DFT results

With PBEsol, we obtain for CaLaRu₂Sn₂ in #99 (+4.5% biaxial strain in the (001) plane) a softest optical mode frequency at q = 0 (negative if unstable) of 67.10 cm⁻¹.